Simulation summary

| formula | space group | experiment | theory | result |
|---|---|---|---|---|
| Al₄CO₄ | No. 36 | Al4CO4 (orthorhombic): refractive index 1.985 (at 589 nm, least principal value) | HSE06+BSE | refractive index at 589 nm including excitonic effects 1.906 |
| Re₆AlGe | No. 200 | - | MACE-MPA-0 (machine-learned potential) | heat of formation 0.21 eV atom⁻¹ |